Calculated properties

According to r2SCAN+U, cobalt titanium vanadium oxide (CoTiV4O12) (C2) has a hole mass (along b) of 4.7 m_e, a hole mass (at 5° from a) of 15 m_e and a hole mass (at 5° from the normal to the ab plane) of 27 m_e.
At the r2SCAN+U level, ZnV4(PO4)6 (P-1) shows a hole mass (along a) of 16 m_e.